DFT results

According to r²SCAN+rVV10, Cs4Ge2BrCl7 (Cm, No. 8) has a mean atomic volume of 34.6 Å^3/atom.